Relaxed structures from a DFT study of Ga on Al's site next to interstitial N in AlN (P63mc)

They can include metastable forms and reference structures, such as a clean host or a free molecule. Learned potentials proposed many of the starting structures, and made any amorphous part.

A periodic cell (Al149GaN151, charge +3), relaxed in DD-r2SCAN (23.6% exact exchange):
301
Lattice="15.468 0 0 -7.734 13.3956 0 0 0 14.8518" pbc="T T T"
Al 0 1.786 0
Al 3.091 1.784 0.003
Al 6.186 1.771 0.013
Al 9.281 1.77 0.014
Al 12.378 1.783 0.004
Al -1.542 4.464 0.004
Al 1.543 4.465 0.003
Al 4.625 4.459 0.024
Al 7.733 4.464 0.05
Al 10.843 4.455 0.029
Al 0 7.147 0.002
Al 6.183 7.146 0.046
Al 9.281 7.145 0.049
Al -3.078 7.153 0.018
Al 3.079 7.152 0.014
Al -4.626 9.834 0.017
Al -1.543 9.826 0.001
Al 1.542 9.826 0.002
Al 4.626 9.832 0.014
Al 7.731 9.842 0.028
Al -6.186 12.507 0.003
Al -3.092 12.503 0.001
Al 0 12.499 0.001
Al 3.091 12.502 0.002
Al 6.185 12.507 0.004
N 0 1.786 1.889
N 3.094 1.785 1.891
N 6.188 1.778 1.894
N 9.28 1.777 1.895
N 12.375 1.785 1.892
N -1.545 4.466 1.892
N 1.546 4.466 1.891
N 4.632 4.461 1.901
N 10.836 4.459 1.904
N 0.001 7.146 1.889
N 3.086 7.15 1.896
N 6.193 7.141 1.949
N -3.084 7.15 1.898
N -4.631 9.829 1.897
N -1.545 9.825 1.889
N 1.545 9.825 1.89
N 4.632 9.828 1.895
N 7.733 9.834 1.904
N -6.186 12.504 1.891
N -3.092 12.503 1.888
N 0 12.502 1.89
N 3.092 12.502 1.889
N 6.186 12.504 1.891
N 7.734 4.473 1.952
N 9.274 7.141 1.952
Al 1.545 0.895 2.474
Al 4.635 0.888 2.475
Al 7.734 0.884 2.479
Al 10.834 0.886 2.476
Al 13.924 0.894 2.475
Al 0.001 3.57 2.475
Al 3.081 3.565 2.48
Al 6.165 3.553 2.468
Al 9.302 3.552 2.469
Al 12.389 3.564 2.481
Al -1.536 6.249 2.476
Al 1.539 6.25 2.476
Al 4.614 6.243 2.469
Al 10.856 6.242 2.468
Al 7.732 6.252 2.525
Al -3.084 8.937 2.48
Al 0 8.932 2.474
Al 3.085 8.936 2.48
Al 6.18 8.958 2.47
Al 9.286 8.96 2.467
Al -4.638 11.62 2.476
Al -1.546 11.61 2.474
Al 1.546 11.609 2.474
Al 4.638 11.617 2.476
Al 7.734 11.626 2.48
N 1.545 0.895 4.364
N 4.634 0.889 4.366
N 7.734 0.891 4.371
N 10.836 0.887 4.366
N 13.924 0.894 4.364
N 6.159 3.547 4.354
N 9.308 3.546 4.354
N 0.001 3.57 4.365
N 3.087 3.569 4.369
N 12.383 3.567 4.37
N -1.536 6.247 4.366
N 1.54 6.248 4.366
N 4.607 6.241 4.356
N 10.865 6.24 4.355
N -3.09 8.933 4.37
N 0.001 8.931 4.366
N 3.092 8.931 4.371
N 6.179 8.965 4.355
N 9.289 8.968 4.354
N -4.639 11.621 4.365
N -1.546 11.61 4.365
N 1.547 11.609 4.366
N 4.64 11.618 4.366
N 7.734 11.62 4.369
N 7.735 6.252 4.534
Al 0.001 1.786 4.947
Al 3.087 1.783 4.948
Al 6.175 1.759 4.947
Al 9.293 1.757 4.946
Al 12.382 1.781 4.948
Al 7.734 4.337 4.861
Al -1.538 4.461 4.948
Al 1.541 4.462 4.949
Al 4.622 4.455 4.946
Al 10.847 4.453 4.942
Al -3.06 7.149 4.943
Al 0.002 7.147 4.946
Al 3.065 7.148 4.948
Al 6.076 7.209 4.877
Al 9.392 7.209 4.861
Al -4.62 9.85 4.944
Al -1.54 9.827 4.949
Al 1.542 9.827 4.949
Al 4.623 9.847 4.949
Al 7.732 9.846 4.942
Al -6.187 12.512 4.948
Al -3.091 12.502 4.945
Al 0.001 12.496 4.949
Al 3.092 12.5 4.946
Al 6.187 12.511 4.948
Al 7.739 6.25 6.578
N 0 1.786 6.837
N 3.092 1.788 6.84
N 6.186 1.781 6.843
N 9.284 1.777 6.842
N 12.376 1.786 6.84
N 7.734 4.425 6.776
N -1.546 4.463 6.841
N 1.548 4.464 6.841
N 4.645 4.468 6.845
N 10.823 4.465 6.842
N -3.082 7.147 6.837
N 0.004 7.147 6.836
N 3.092 7.145 6.842
N 6.166 7.156 6.794
N 9.316 7.166 6.778
N -4.634 9.83 6.838
N -1.544 9.825 6.842
N 1.547 9.824 6.843
N 4.639 9.825 6.843
N 7.732 9.821 6.84
N -6.189 12.504 6.84
N -3.09 12.503 6.835
N 0.001 12.501 6.843
N 3.093 12.499 6.836
N 6.188 12.503 6.841
Al 1.543 0.896 7.42
Al 4.63 0.887 7.411
Al 7.734 0.884 7.416
Al 10.84 0.882 7.412
Al 13.926 0.895 7.421
Al 0.002 3.567 7.421
Al 3.087 3.569 7.423
Al 6.178 3.56 7.399
Al 9.292 3.552 7.397
Al 12.384 3.566 7.422
Al -1.531 6.246 7.412
Al 1.54 6.247 7.414
Al 10.853 6.25 7.386
Al 4.628 6.25 7.405
Al -3.085 8.935 7.414
Al 0.002 8.931 7.42
Al 3.088 8.934 7.419
Al 6.183 8.942 7.404
Al 9.287 8.95 7.386
Al -4.639 11.624 7.411
Al -1.546 11.61 7.42
Al 1.547 11.609 7.42
Al 4.641 11.619 7.415
Al 7.733 11.619 7.422
N 8.225 5.936 8.855
N 1.542 0.897 9.312
N 4.619 0.883 9.305
N 7.733 0.9 9.321
N 10.853 0.876 9.306
N 13.928 0.894 9.313
N 9.306 3.526 9.315
N 0.003 3.566 9.313
N 3.098 3.574 9.318
N 6.176 3.551 9.31
N 12.378 3.568 9.317
N -1.516 6.238 9.305
N 1.53 6.24 9.307
N 10.908 6.226 9.296
N 4.599 6.251 9.315
N 7.37 6.42 9.339
N -3.101 8.927 9.32
N -0.001 8.928 9.315
N 3.096 8.929 9.321
N 6.169 8.962 9.315
N 9.288 8.993 9.291
N -4.64 11.639 9.304
N -1.55 11.612 9.314
N 1.548 11.611 9.315
N 4.641 11.629 9.308
N 7.733 11.609 9.317
Al 6.143 1.72 9.894
Al 9.327 1.704 9.9
Al 0.001 1.786 9.901
Al 3.08 1.784 9.9
Al 12.391 1.779 9.9
Al 10.856 4.44 9.927
Al -1.533 4.454 9.9
Al 1.54 4.457 9.9
Al 4.622 4.457 9.922
Al -2.997 7.144 9.9
Al 0.007 7.145 9.9
Al 3.02 7.144 9.9
Al -1.538 9.829 9.9
Al 1.538 9.829 9.901
Al -4.601 9.902 9.895
Al 4.603 9.886 9.9
Al 7.724 9.852 9.924
Al -6.192 12.517 9.899
Al -3.093 12.505 9.899
Al -0.001 12.492 9.9
Al 3.095 12.497 9.9
Al 6.19 12.515 9.9
Al 7.74 3.953 10.092
Al 5.809 7.36 10.069
Ga 9.728 7.399 10.099
N 0 1.786 11.79
N 3.095 1.787 11.789
N 6.19 1.8 11.784
N 9.278 1.797 11.788
N 12.373 1.786 11.789
N -1.547 4.466 11.789
N 1.547 4.467 11.789
N 4.644 4.469 11.808
N 7.735 4.46 11.822
N 10.825 4.468 11.81
N -3.104 7.14 11.788
N -0.001 7.146 11.789
N 3.099 7.143 11.79
N 6.172 7.152 11.837
N -4.652 9.816 11.785
N -1.551 9.823 11.787
N 1.546 9.824 11.788
N 4.646 9.819 11.79
N 7.733 9.818 11.809
N -6.187 12.502 11.789
N -3.093 12.503 11.787
N -0.001 12.505 11.788
N 3.092 12.503 11.789
N 6.186 12.502 11.789
N 9.286 7.146 11.879
Al 1.545 0.895 12.378
Al 4.632 0.89 12.381
Al 7.733 0.886 12.382
Al 10.836 0.888 12.384
Al 13.924 0.894 12.379
Al 0.001 3.57 12.378
Al 3.079 3.565 12.383
Al 6.151 3.559 12.438
Al 9.315 3.558 12.441
Al 12.391 3.563 12.385
Al -1.538 6.247 12.384
Al 1.538 6.248 12.383
Al 4.606 6.235 12.437
Al 7.72 6.25 12.429
Al -3.089 8.935 12.383
Al -0.001 8.932 12.378
Al 3.085 8.935 12.383
Al 6.185 8.966 12.438
Al -4.641 11.62 12.382
Al -1.547 11.609 12.378
Al 1.545 11.609 12.379
Al 4.639 11.619 12.383
Al 7.733 11.626 12.384
Al 10.864 6.226 12.453
Al 9.274 8.975 12.452
N 1.548 0.893 14.265
N 4.642 0.895 14.265
N 7.733 0.895 14.265
N 10.826 0.895 14.267
N 13.921 0.893 14.265
N 0 3.573 14.265
N 3.093 3.572 14.268
N 6.19 3.575 14.304
N 9.278 3.575 14.306
N 12.375 3.572 14.27
N -1.548 6.252 14.267
N 1.547 6.252 14.267
N 4.641 6.253 14.305
N 7.732 6.25 14.3
N 10.827 6.251 14.315
N -3.095 8.93 14.267
N -0.001 8.931 14.265
N 3.093 8.931 14.267
N 6.187 8.929 14.306
N 9.28 8.931 14.314
N -4.641 11.609 14.265
N -1.547 11.61 14.264
N 1.546 11.611 14.265
N 4.64 11.609 14.267
N 7.734 11.611 14.269

A periodic cell (Al149GaN151, charge +2, net moment 1 μB), relaxed in DD-r2SCAN (23.6% exact exchange):
301
Lattice="15.468 0 0 -7.734 13.3956 0 0 0 14.8518" pbc="T T T"
Al 0.025 1.824 0.003
Al 3.099 1.79 -0.001
Al 12.388 1.805 0.015
Al 1.549 4.466 -0.001
Al 4.64 4.459 -0.001
Al 3.076 7.108 -0.001
Al 6.215 7.097 0.001
Al -4.632 9.817 -0.001
Al 1.542 9.805 0.011
Al 7.753 9.812 0.018
Al -6.136 12.502 0.002
Al 4.665 9.523 0.144
Ga 2.759 12.704 0.136
Al 6.462 12.645 0.183
N 0.001 1.787 1.895
N 3.096 1.785 1.888
N 6.193 1.783 1.884
N 9.295 1.778 1.882
N 12.381 1.78 1.904
N -1.544 4.465 1.888
N 1.55 4.465 1.888
N 4.643 4.464 1.888
N 7.737 4.461 1.887
N 10.83 4.463 1.886
N -3.091 7.144 1.888
N 0.003 7.144 1.887
N 3.096 7.147 1.89
N 6.192 7.144 1.893
N 9.283 7.143 1.889
N -4.637 9.823 1.889
N -1.542 9.823 1.885
N 1.557 9.824 1.9
N 7.733 9.826 1.909
N -6.183 12.5 1.894
N -3.088 12.503 1.886
N 0.017 12.495 1.88
N 4.646 9.795 1.959
N 3.108 12.498 1.957
N 6.224 12.52 1.987
Al 1.556 0.896 2.482
Al 4.644 0.893 2.474
Al 7.734 0.893 2.473
Al 10.839 0.927 2.532
Al 13.932 0.928 2.54
Al 0.005 3.581 2.48
Al 3.096 3.571 2.476
Al 6.189 3.57 2.474
Al 9.284 3.578 2.476
Al 12.378 3.585 2.479
Al 1.544 6.247 2.478
Al 4.643 6.244 2.479
Al 7.743 6.244 2.48
Al -1.546 6.252 2.475
Al 10.832 6.252 2.475
Al -3.091 8.928 2.475
Al -0.006 8.923 2.476
Al 3.077 8.91 2.528
Al 6.217 8.907 2.532
Al 9.294 8.923 2.481
Al -4.628 11.606 2.48
Al -1.548 11.605 2.474
Al 1.527 11.586 2.529
Al 4.669 11.596 2.532
Al 7.775 11.594 2.542
N 1.549 0.893 4.368
N 4.642 0.893 4.362
N 7.735 0.892 4.358
N 10.83 0.892 4.399
N 13.924 0.898 4.41
N 0.002 3.573 4.366
N 3.094 3.572 4.364
N 6.188 3.571 4.362
N 9.283 3.571 4.361
N 12.376 3.574 4.365
N -1.546 6.251 4.363
N 1.548 6.251 4.365
N 4.642 6.25 4.366
N 7.736 6.25 4.366
N 10.829 6.251 4.363
N -3.092 8.93 4.363
N 0 8.929 4.363
N 3.094 8.928 4.401
N 6.192 8.927 4.404
N 9.285 8.928 4.368
N -4.637 11.609 4.366
N -1.544 11.609 4.36
N 1.55 11.609 4.397
N 4.643 11.608 4.403
N 7.742 11.606 4.412
Al 6.185 1.788 4.948
Al 7.733 4.464 4.95
Al -3.092 7.144 4.95
Al -1.549 9.822 4.95
Al -3.092 12.504 4.95
Al 0.015 1.796 4.966
Al 3.098 1.788 4.952
Al 9.269 1.794 4.957
Al 12.378 1.803 4.972
Al -1.544 4.469 4.953
Al 1.549 4.465 4.953
Al 4.641 4.461 4.951
Al 10.828 4.469 4.951
Al -0.001 7.141 4.951
Al 3.094 7.129 4.962
Al 6.19 7.129 4.963
Al 9.285 7.141 4.953
Al -4.635 9.822 4.953
Al 1.536 9.812 4.967
Al 4.643 9.817 4.988
Al 7.75 9.813 4.975
Al -6.17 12.509 4.967
Al -0.012 12.509 4.955
Al 3.096 12.502 4.99
Al 6.194 12.505 4.989
N 0.009 1.791 6.848
N 3.094 1.787 6.842
N 6.183 1.788 6.837
N 9.268 1.794 6.837
N 12.375 1.799 6.847
N -1.546 4.466 6.842
N 1.547 4.465 6.841
N 4.639 4.464 6.841
N 7.731 4.466 6.838
N 10.826 4.467 6.839
N -3.094 7.144 6.839
N -0.001 7.142 6.84
N 3.093 7.135 6.844
N 6.186 7.136 6.846
N 9.281 7.143 6.842
N -4.64 9.824 6.842
N -1.549 9.824 6.838
N 1.537 9.816 6.843
N -6.18 12.508 6.848
N -3.096 12.504 6.838
N -0.013 12.509 6.835
N 4.639 9.829 6.887
N 7.742 9.817 6.853
N 3.094 12.502 6.888
N 6.181 12.5 6.889
Al 1.553 0.898 7.433
Al 4.639 0.894 7.424
Al 7.724 0.898 7.423
Al 10.82 0.924 7.407
Al 13.926 0.916 7.416
Al 0.002 3.579 7.429
Al 3.093 3.572 7.426
Al 6.185 3.573 7.423
Al 9.277 3.582 7.423
Al 12.374 3.586 7.429
Al 1.542 6.246 7.427
Al 4.639 6.244 7.43
Al 7.737 6.248 7.426
Al -1.549 6.252 7.425
Al 10.828 6.253 7.425
Al -3.095 8.928 7.425
Al -0.013 8.923 7.427
Al 3.076 8.914 7.416
Al 6.203 8.915 7.42
Al 9.29 8.924 7.432
Al -4.635 11.608 7.428
Al -1.558 11.608 7.422
Al 1.515 11.599 7.404
Al 7.755 11.602 7.418
Al 4.638 11.609 7.466
N 1.544 0.894 9.324
N 4.636 0.894 9.315
N 7.727 0.896 9.313
N 10.815 0.939 9.284
N 13.924 0.921 9.3
N -0.001 3.578 9.32
N 3.091 3.573 9.318
N 6.184 3.574 9.315
N 9.275 3.587 9.312
N 12.373 3.582 9.318
N 1.54 6.247 9.318
N -1.55 6.252 9.315
N 4.638 6.251 9.321
N 7.736 6.251 9.316
N 10.827 6.254 9.315
N -3.097 8.928 9.315
N -0.011 8.924 9.315
N 3.069 8.911 9.299
N 6.205 8.913 9.304
N 9.284 8.928 9.321
N -4.64 11.607 9.318
N -1.564 11.606 9.311
N 1.497 11.595 9.281
N 7.757 11.6 9.302
N 4.626 11.614 9.445
Al 4.636 9.73 9.83
Al 6.262 12.547 9.823
Al 2.983 12.563 9.784
Al 0.007 1.801 9.903
Al 3.093 1.789 9.901
Al 6.178 1.791 9.897
Al 9.26 1.811 9.887
Al 12.373 1.802 9.887
Al -1.548 4.471 9.901
Al 1.546 4.464 9.901
Al 4.637 4.463 9.9
Al 7.728 4.469 9.896
Al 10.825 4.473 9.898
Al -3.095 7.144 9.898
Al -0.007 7.14 9.899
Al 3.082 7.127 9.9
Al 6.193 7.128 9.899
Al 9.283 7.142 9.901
Al -4.638 9.821 9.901
Al -1.556 9.821 9.897
Al 1.529 9.814 9.884
Al 7.744 9.817 9.897
Al -6.172 12.504 9.901
Al -3.101 12.505 9.897
Al -0.034 12.506 9.887
N 4.634 9.794 11.727
Al 4.581 11.635 11.673
N 6.213 12.517 11.718
N 2.99 12.556 11.651
N -0.006 1.785 11.799
N 3.089 1.787 11.794
N 6.179 1.79 11.79
N 9.262 1.805 11.78
N 12.373 1.779 11.787
N -1.549 4.465 11.793
N 1.545 4.465 11.792
N 4.637 4.467 11.793
N 7.726 4.471 11.787
N 10.828 4.466 11.79
N -3.094 7.144 11.789
N -0.002 7.145 11.791
N 3.09 7.146 11.795
N 6.185 7.146 11.792
N 9.28 7.146 11.793
N -4.643 9.822 11.793
N -1.549 9.822 11.789
N 1.547 9.825 11.782
N 7.728 9.827 11.796
N -6.191 12.502 11.795
N -3.104 12.505 11.788
N -0.028 12.508 11.78
Al 10.806 0.91 12.319
Al 1.518 11.616 12.315
Al 1.547 0.895 12.374
Al 4.635 0.894 12.371
Al 7.722 0.9 12.36
Al 13.919 0.891 12.366
Al -0.002 3.578 12.371
Al 3.091 3.573 12.374
Al 6.183 3.576 12.371
Al 9.274 3.589 12.363
Al 12.373 3.575 12.371
Al 1.54 6.248 12.369
Al 4.639 6.249 12.372
Al -1.55 6.252 12.372
Al 7.736 6.252 12.369
Al 10.83 6.254 12.372
Al -3.096 8.927 12.372
Al -0.005 8.928 12.369
Al 3.09 8.93 12.358
Al 6.186 8.928 12.359
Al 9.283 8.929 12.375
Al -4.64 11.606 12.369
Al -1.566 11.606 12.362
Al 7.735 11.61 12.361
N 4.579 11.904 13.599
N 10.817 0.962 14.23
N 1.501 11.587 14.226
N 1.546 0.891 14.273
N 4.64 0.891 14.264
N 7.739 0.89 14.263
N 13.933 0.891 14.281
N 0.001 3.583 14.264
N 3.093 3.573 14.266
N 6.189 3.573 14.264
N 9.279 3.597 14.257
N 12.379 3.57 14.266
N 1.54 6.248 14.262
N 7.748 6.244 14.261
N -1.547 6.253 14.264
N 4.642 6.253 14.27
N 10.833 6.253 14.264
N -3.091 8.926 14.264
N 0.007 8.93 14.265
N 3.101 8.926 14.268
N 6.212 8.897 14.266
N 9.283 8.931 14.27
N -4.629 11.601 14.262
N -1.565 11.6 14.256
N 7.758 11.61 14.272
N 4.97 11.404 14.579
Al 6.18 1.79 14.847
Al 9.246 1.849 14.844
Al 7.732 4.469 14.849
Al 10.833 4.475 14.848
Al -0.005 7.141 14.849
Al -1.551 9.815 14.847
Al -3.097 12.503 14.849
Al -0.064 12.501 14.841
Al -1.545 4.474 14.85
Al -3.091 7.144 14.85
Al 9.291 7.141 14.85

A periodic cell (Al149GaN151, charge +1, net moment 2 μB), relaxed in DD-r2SCAN (23.6% exact exchange):
301
Lattice="15.468 0 0 -7.734 13.3956 0 0 0 14.8518" pbc="T T T"
Al 0.016 1.81 0.002
Al 3.095 1.792 0.001
Al 12.376 1.795 0.005
Al -1.546 4.469 -0.001
Al 1.546 4.465 -0.001
Al 4.636 4.46 0.001
Al 7.73 4.466 0
Al -0.004 7.141 -0.001
Al 3.08 7.118 0.002
Al 6.219 7.087 0.006
Al 9.292 7.136 -0.001
Al -4.628 9.817 -0.001
Al 1.54 9.817 0.005
Al 7.761 9.807 0.01
Al -6.122 12.503 0.006
Al -3.096 12.505 0
Ga 2.826 12.657 0.042
Al 4.698 9.551 0.136
Al 6.451 12.588 0.136
N 0.004 1.788 1.893
N 3.095 1.787 1.891
N 6.187 1.786 1.887
N 9.284 1.782 1.886
N 12.379 1.779 1.895
N -1.545 4.463 1.89
N 1.548 4.464 1.889
N 4.64 4.463 1.891
N 7.735 4.459 1.89
N 10.829 4.461 1.886
N -3.091 7.142 1.889
N 0.002 7.143 1.89
N 3.093 7.139 1.893
N 6.195 7.131 1.898
N 9.284 7.139 1.891
N -4.635 9.822 1.891
N -1.543 9.823 1.886
N 1.555 9.822 1.895
N 7.738 9.821 1.904
N -6.172 12.501 1.898
N -3.088 12.504 1.89
N 0.004 12.501 1.886
N 3.104 12.496 1.917
N 4.651 9.769 1.97
N 6.239 12.52 1.97
Al 1.554 0.895 2.482
Al 4.641 0.894 2.476
Al 7.731 0.894 2.473
Al 10.833 0.908 2.5
Al 13.932 0.917 2.518
Al 0.003 3.577 2.479
Al 3.094 3.572 2.478
Al 6.186 3.57 2.476
Al 9.283 3.574 2.477
Al 12.376 3.576 2.475
Al 1.544 6.246 2.479
Al 4.642 6.244 2.482
Al 7.744 6.24 2.483
Al 10.833 6.248 2.475
Al -1.546 6.25 2.476
Al -3.089 8.927 2.475
Al -0.003 8.926 2.475
Al 3.077 8.909 2.518
Al 6.221 8.901 2.528
Al 9.294 8.922 2.48
Al -4.626 11.605 2.483
Al -1.548 11.606 2.477
Al 1.536 11.597 2.5
Al 4.669 11.593 2.483
Al 7.776 11.595 2.528
N 1.548 0.892 4.37
N 4.64 0.893 4.365
N 7.732 0.893 4.36
N 10.829 0.892 4.378
N 13.924 0.899 4.394
N 0.001 3.572 4.367
N 3.093 3.572 4.367
N 6.187 3.572 4.365
N 9.282 3.572 4.363
N 12.375 3.573 4.363
N 1.547 6.249 4.367
N 7.737 6.248 4.37
N 10.83 6.25 4.364
N -1.546 6.25 4.365
N 4.641 6.25 4.37
N -3.091 8.929 4.364
N -0.001 8.929 4.363
N 3.089 8.924 4.393
N 6.199 8.923 4.401
N 9.287 8.927 4.369
N -4.636 11.607 4.37
N -1.546 11.608 4.363
N 1.548 11.608 4.378
N 4.644 11.607 4.371
N 7.746 11.603 4.401
Al 6.184 1.787 4.949
Al 9.274 1.789 4.949
Al 10.828 4.466 4.95
Al -1.548 9.821 4.95
Al -0.007 12.506 4.949
Al 0.008 1.792 4.963
Al 3.095 1.787 4.953
Al 12.376 1.795 4.96
Al -1.546 4.466 4.952
Al 1.547 4.465 4.955
Al 4.64 4.462 4.953
Al 7.734 4.462 4.951
Al -3.092 7.143 4.95
Al -0.001 7.142 4.952
Al 3.092 7.133 4.962
Al 6.19 7.131 4.965
Al 9.285 7.141 4.954
Al -4.635 9.821 4.954
Al 1.539 9.817 4.96
Al 4.643 9.819 4.964
Al 7.749 9.814 4.974
Al -6.175 12.506 4.965
Al -3.092 12.503 4.951
Al 3.098 12.5 4.962
Al 6.192 12.502 4.964
N 0.004 1.789 6.847
N 3.092 1.788 6.842
N 6.182 1.789 6.837
N 9.271 1.792 6.832
N 12.374 1.794 6.84
N -1.547 4.466 6.842
N 1.545 4.466 6.844
N 4.637 4.465 6.842
N 7.73 4.466 6.839
N 10.827 4.467 6.839
N -3.094 7.144 6.84
N -0.001 7.143 6.842
N 3.092 7.139 6.847
N 6.185 7.138 6.849
N 9.281 7.144 6.844
N -4.64 9.823 6.844
N -1.549 9.823 6.839
N 1.539 9.819 6.84
N -6.183 12.506 6.849
N -3.097 12.504 6.839
N -0.011 12.507 6.832
N 4.64 9.826 6.859
N 7.74 9.82 6.854
N 3.092 12.503 6.856
N 6.184 12.501 6.859
Al 1.549 0.896 7.432
Al 4.637 0.895 7.424
Al 7.726 0.897 7.417
Al 10.821 0.912 7.405
Al 13.922 0.903 7.418
Al -0.001 3.575 7.43
Al 3.092 3.573 7.428
Al 6.184 3.573 7.424
Al 9.277 3.578 7.421
Al 12.373 3.58 7.426
Al 1.543 6.249 7.43
Al 4.638 6.247 7.432
Al 7.736 6.25 7.428
Al -1.548 6.252 7.426
Al 10.828 6.252 7.426
Al -3.094 8.929 7.426
Al -0.007 8.927 7.426
Al 3.085 8.924 7.418
Al 6.193 8.924 7.423
Al 9.286 8.927 7.434
Al -4.639 11.608 7.428
Al -1.554 11.609 7.421
Al 1.527 11.605 7.405
Al 4.639 11.61 7.439
Al 7.742 11.607 7.423
N 1.543 0.895 9.322
N 4.634 0.895 9.314
N 7.724 0.898 9.305
N 10.816 0.927 9.284
N 13.92 0.906 9.307
N -0.002 3.575 9.32
N 3.09 3.574 9.318
N 6.182 3.576 9.314
N 9.275 3.585 9.309
N 12.372 3.579 9.316
N -1.549 6.252 9.316
N 1.543 6.251 9.32
N 4.636 6.253 9.322
N 7.734 6.254 9.317
N 10.827 6.253 9.316
N -3.096 8.929 9.316
N -0.007 8.928 9.316
N 3.082 8.924 9.307
N 6.193 8.925 9.311
N 9.281 8.93 9.323
N -4.643 11.608 9.317
N -1.561 11.608 9.309
N 1.511 11.602 9.284
N 7.741 11.606 9.311
N 4.628 11.616 9.362
Al 3.027 12.54 9.809
Al -0.001 1.792 9.903
Al 3.09 1.789 9.901
Al 6.178 1.791 9.896
Al 9.263 1.804 9.883
Al 12.37 1.794 9.887
Al -1.549 4.469 9.9
Al 1.544 4.466 9.902
Al 4.636 4.466 9.901
Al 7.727 4.47 9.896
Al 10.824 4.469 9.897
Al -3.095 7.145 9.899
Al -0.005 7.144 9.9
Al 3.087 7.141 9.903
Al 6.187 7.139 9.899
Al 9.281 7.143 9.902
Al -4.64 9.823 9.902
Al -1.553 9.824 9.897
Al 1.537 9.822 9.887
Al 4.637 9.787 9.861
Al 7.737 9.821 9.901
Al -6.183 12.504 9.899
Al -3.101 12.505 9.896
Al -0.025 12.508 9.883
Al 6.216 12.523 9.861
N 2.995 12.559 11.67
N -0.008 1.783 11.798
N 3.086 1.789 11.793
N 6.173 1.794 11.787
N 9.254 1.809 11.772
N 12.371 1.782 11.785
N -1.549 4.465 11.791
N 1.543 4.467 11.793
N 4.634 4.469 11.793
N 7.723 4.472 11.785
N 10.826 4.465 11.79
N -3.094 7.144 11.79
N -0.002 7.146 11.791
N 6.184 7.145 11.79
N 9.281 7.144 11.793
N 3.091 7.152 11.798
N -4.641 9.823 11.793
N -1.549 9.824 11.79
N 1.548 9.827 11.785
N 4.639 9.815 11.759
N 7.731 9.824 11.798
N -6.19 12.504 11.79
N -3.105 12.507 11.785
N -0.034 12.514 11.772
N 6.193 12.507 11.759
Al 4.569 11.65 11.978
Al 10.798 0.922 12.328
Al 1.506 11.62 12.328
Al 1.545 0.893 12.375
Al 4.632 0.895 12.371
Al 7.717 0.902 12.361
Al 13.914 0.887 12.373
Al -0.003 3.575 12.372
Al 3.089 3.574 12.375
Al 6.181 3.577 12.371
Al 9.27 3.588 12.365
Al 12.372 3.574 12.372
Al -1.549 6.252 12.374
Al 1.542 6.252 12.372
Al 4.639 6.252 12.375
Al 7.734 6.252 12.37
Al 10.829 6.252 12.374
Al -3.094 8.928 12.374
Al -0.003 8.93 12.372
Al 3.095 8.938 12.373
Al 6.189 8.926 12.371
Al 9.284 8.928 12.377
Al -4.641 11.608 12.37
Al -1.566 11.61 12.365
Al 7.738 11.609 12.371
N 4.24 11.84 13.837
N 10.789 1.003 14.227
N 1.432 11.588 14.227
N 1.549 0.892 14.272
N 4.635 0.894 14.265
N 7.723 0.899 14.262
N 13.929 0.877 14.28
N -0.001 3.577 14.264
N 3.09 3.574 14.267
N 6.184 3.576 14.265
N 9.272 3.599 14.258
N 12.381 3.57 14.265
N -1.545 6.25 14.265
N 1.542 6.249 14.264
N 4.641 6.249 14.272
N 7.752 6.235 14.262
N 10.836 6.249 14.265
N -3.088 8.923 14.265
N 0.004 8.925 14.265
N 3.111 8.931 14.28
N 6.236 8.859 14.269
N 9.295 8.921 14.27
N -4.618 11.601 14.262
N -1.575 11.603 14.258
N 7.819 11.602 14.269
N 5.095 11.346 14.613
Al 6.175 1.793 14.848
Al 9.24 1.843 14.847
Al 10.831 4.468 14.846
Al -1.548 9.819 14.846
Al -0.07 12.508 14.847
Al -3.09 7.141 14.85
